DFT results

tetragonal Cu2Bi2Pb2O4TeSe (space group No. 99) | r2SCAN+rVV10 | E_f -0.89 eV atom⁻¹
ZnGaAlO4 (space group Imma) | DFT-r2SCAN | E_f -2.45 eV atom⁻¹
orthorhombic Al12Ru4Zr3 (space group No. 63) | DFT-r2SCAN | E_f -0.69 eV atom⁻¹
orthorhombic Ni4Ta3Si4 (space group No. 71) | DFT-r2SCAN | E_f -0.60 eV atom⁻¹
TlBa2ReO6 (space group R-3) | DFT-r2SCAN | E_f -2.24 eV atom⁻¹
NaAu5 (space group P6/mmm) | DFT-r2SCAN | E_f -0.21 eV atom⁻¹
CsGdNi4Si4 (space group P4/mmm) | DFT-r2SCAN | E_f -0.47 eV atom⁻¹
wurtzite-stannite MgCu2SiSe4 | DFT-r2SCAN | E_f -0.64 eV atom⁻¹
Zr3Zn17 (space group Im-3) | DFT-r2SCAN | E_f -0.20 eV atom⁻¹
trigonal Al8CO4N4 (space group No. 143) | DFT-r2SCAN | E_f -2.11 eV atom⁻¹
orthorhombic CaLi2O2 (space group No. 62) | DFT-r2SCAN | E_f -2.36 eV atom⁻¹
triclinic Ge12Si12O47Se (space group No. 1) | DFT-r2SCAN | E_f -2.31 eV atom⁻¹
triclinic Ru4Ti3ScLa8O24 (space group No. 2) | DFT-r2SCAN | E_f -3.07 eV atom⁻¹
monoclinic SnCa4Ge (space group No. 11) | DFT-r2SCAN | E_f -0.74 eV atom⁻¹
tetragonal Sc4TeSe4 (space group No. 87) | DFT-r2SCAN | E_f -1.82 eV atom⁻¹
Hf2TiOs2Pd2 (space group I4/mmm) | DFT-r2SCAN | E_f -0.74 eV atom⁻¹
V2Tc (space group I4/mmm) | DFT-r2SCAN | E_f -0.39 eV atom⁻¹
trigonal NbHfN2 (space group No. 164) | DFT-PBEsol | E_f -1.43 eV atom⁻¹
orthorhombic GaIrMg (space group No. 62) | DFT-PBEsol | E_f -0.42 eV atom⁻¹
tetragonal Ca12Si3O20H4 (space group No. 85) | DFT-PBEsol | E_f -2.78 eV atom⁻¹
hexagonal Re2Hf (space group No. 194) | DFT-r2SCAN | E_f -0.44 eV atom⁻¹
orthorhombic TlPd5 (space group No. 25) | DFT-r2SCAN | E_f -0.13 eV atom⁻¹
orthorhombic Ti2ScO5 (space group No. 63) | DFT-r2SCAN | E_f -3.45 eV atom⁻¹
monoclinic VAg2KO4 (space group No. 15) | r2SCAN+rVV10 | E_f -1.64 eV atom⁻¹